Computed values

clean molybdenum (110) surface, reaction PhCOOH → C7H5O2* + H* (by C-H scission; PhCOOH = benzoic acid), 1.12 nm² cell by r2SCAN+rVV10 → Bader charge of the reacting Mo atom at the transition state 0.32 e, Bader charge of the reacting C atom at the transition state -0.42 e, Bader charge of the reacting H atom at the transition state -0.16 e